First-principles data

With r²SCAN+rVV10, we obtain for Pt on the S site (Pt_S) in β-SO₃ in P2₁/c, no. 14 (Pt doping level: 12.5%) (remark: doubtful) a calculated widest gap near the Fermi level of 1.982 eV.
With hybrid DFT (HSE06), we obtain for Lu₂Ni₂In(1 0 0) in P4/mbm, no. 127 (thickness t = 3.6 Å) a density of states within about 0.2 eV of the Fermi level of 0.524 states/eV per atom.